First-principles data

r²SCAN run on Co₂Ni₃Cu (#123) finished: C11 = 401 GPa, C12 = 74.8 GPa, C13 = 163 GPa, C33 = 299 GPa, C44 = 136 GPa, C66 = 25.9 GPa
r²SCAN run on La₃RuZn (#2) finished: number of 3d electrons per zinc atom in filled states = 10, E_F-referenced center of mass of the occupied Zn 3d partial DOS = -7.07 eV
r²SCAN run on brown phase BaNd₂CuO₅ finished: m_e* = 8.80 m_0
r²SCAN run on SrCa₂Pd₂ (#127) finished: imaginary dielectric function ε_2 (interband only) at 3 eV = 6.4, imaginary dielectric function ε_2 (interband only) at 5 eV = 3.5
r²SCAN run on Cu₃NiTi₈S₁₆ (#160) finished: zz component of the Ni electric-field-gradient tensor in its principal axis system = 0.03 ×10²¹ V/m²
r2SCAN+U+rVV10 run on Tl₃InV₂Cl₉ (#12) finished: distance to the convex hull = 117 meV/atom, ρ = 4.57 g/cm3, ΔH_f (incl. SOC) = -1.230 eV/atom
r2SCAN+U shifted to the HSE06 gap run on BaMn(PO4)F2 (P21/c) finished: index of refraction at 589 nm along a principal axis tilted 54° from a = 1.68, n (E ∥ b, λ = 589 nm) = 1.74, principal index of refraction at λ = 589 nm with vibration direction 28° from c = 1.86
r2SCAN+rVV10 run on Zr₂GeSiTe₂ (#115) finished: reflectance dip wavelength = 740 nm, dip reflectance = 35 %
r²SCAN run on Ti₃Cu₂Au (#99) finished: Ti–Cu nearest-neighbor distance = 2.62 angstrom, Cu–Au nearest-neighbor distance = 2.69 angstrom, Ti–Au nearest-neighbor distance = 2.71 angstrom
r²SCAN run on Ag7Au3Sb (P3m1) finished: mean ε2 over 800–2500 nm (interband only, no Drude term) = 55
r2SCAN+rVV10 run on Y₅Te₅S₂ (#12) finished: DOS at E_F with SOC = 0.16 per eV per atom
r²SCAN run on SrPdPtSn (R3m) finished: B_0 = 67 GPa